First-principles data

Hf1 Sn1 Ti3 Zr3 in P3m1 was studied in DFT-r2SCAN, where its ΔH_f equals -0.09 eV atom⁻¹.